[r²SCAN] Cu2ZnBr4 (I-42m), (101) surface, 14.9 Å film: E_vac − E_CBM = 3.7 eV
[PBEsol] BaAg2Al2 (P4/nmm): calculated electronic band gap = 0.0 eV
[HSE06+D3(BJ)] O1-NiO2 (P-3m1): calculated largest energy gap near the Fermi level = 2.439 eV, calculated energy separation between the highest filled and lowest empty states = 2.439 eV
[optPBE-vdW] Sn2Ta (I4/mcm), neutral Ta-site vacancy, Sn-rich environment, 24 atoms per supercell (remark: doubtful: it includes the strain energy of another functional's geometry): ΔEf = 1.1 eV
[GW (G₀W₀@HSE06)] chalcopyrite ZnSiAs2, substitutional Ge impurity at the Si site, 1/8 substitution: calculated largest energy gap near the Fermi level = 1.481 eV, calculated energy separation between the highest filled and lowest empty states = 1.481 eV [measured: undoped ZnSiAs2 (chalcopyrite, I-42d): band gap 1.7 eV (298 K)]
[BLYP] AgSnBi (I4mm): calculated electronic band gap = 0.0 eV
[HSE06] AlW2NbN4(11-20) (P3m1), 4.5 Å thick film (remark: doubtful: it includes the strain energy of another functional's geometry): E_surf = 1.4 J m-2
[rigid-ion Morse (force field)] Sn3Mg2O8 (C2/m): cell volume per atom = 12 Å³/atom
[PBEsol] Ni3Pd3Co(11-20) (R3m), 6.5 Å thick film: net magnetic moment μ = 0.7 μ_B/atom
[PBEsol] PbBaI, neutral I-site vacancy in a sheet, 24-atom simulation cell (remark: doubtful: the moment doesn't fit the electron count, so bands are partly filled on this k-mesh): net spin magnetic moment per cell = 0.500 μ_B, largest single-site spin moment (m_max) = 0.022 μ_B
[HSE06] Bi2PtRbCs (Cmcm): cell volume per atom = 40 Å³/atom
[r²SCAN] AuCs2Sb (Cmcm), substitutional As impurity at the Sb site, 1/8 substitution: substitution energy = 0.1 eV